Calculated properties

rev-vdW-DF2 run on CH3CCH3(ads) on W(110) finished: shortest bond from adsorbate C to surface W = 2.20 Å, shortest bond from adsorbate H to surface W = 1.95 Å, longest C-H bond length within the adsorbate = 1.21 Å, longest C-C bond length within the adsorbate = 1.53 Å